Simulation summary

α-cristobalite SiO$_2$(101) at a hydroxyl coverage of 4.9 nm⁻² (one OH per silanol Si), reaction O-AlMe2* + tBuOH → O-AlMe(OtBu)* + CH4 (co-reactant's ligand exchange; following O-H* + AlMe3 → O-AlMe2* + CH4; the grafted Al is bonded to one O and one OH of the surface), slab area 1.63 nm² per cell; r²SCAN+rVV10; final length of the Al-O bond formed in the reaction: 1.72 Å; final length of the H-O bond formed in the reaction: 0.98 Å